{"compound": "ZrSe3", "space_group": "Cmcm, #63", "system": "Se 3d5/2 photoelectron line", "method": "HSE06 hybrid DFT", "binding energy with respect to the top of the valence band [eV]": 53.01}